Within r2SCAN, Pr₁₂N₇F₂ [C2/m] (remark: 4f moments left out) is found to have a net spin moment of 0.1 μ_B/atom. Within r2SCAN+rVV10, potassium cuprate(III) (KCuO₂) [Cmcm] is found to have a net spin moment of 0.0 μ_B/atom. ZrTaCN [P4/mmm] was studied in r2SCAN, where its net spin moment equals 0.0 μ_B/atom. strontium metatantalate (SrTa₂O₆) [Imma] was studied in r2SCAN, where its net spin moment equals 0.0 μ_B/atom. Within r2SCAN+U, CoSi2O6 [C2] is found to have a net spin moment of 0.0 μ_B/atom. silver subfluoride (Ag₂F) was studied in r2SCAN, where its net spin moment equals 0.0 μ_B/atom. Within r2SCAN, NaTi₂Ta₂N₅ [C2/m] is found to have a net spin moment of 0.0 μ_B/atom. Within r2SCAN, Ga2Cr5S8 [C2/m] is found to have a net spin moment of 0.0 μ_B/atom. AlSI [Pca2₁] was studied in HSE06+D3, where its net spin moment equals 0.0 μ_B/atom. Within r2SCAN, AuGeTeO₆ [C2] is found to have a net spin moment of 0.0 μ_B/atom. CaSnTe2 [P4/mmm] was studied in HSE06+D3, where its net spin moment equals 0.0 μ_B/atom. LiNb2S4 [R-3m] was studied in optB86b-vdW, where its net spin moment equals 0.0 μ_B/atom.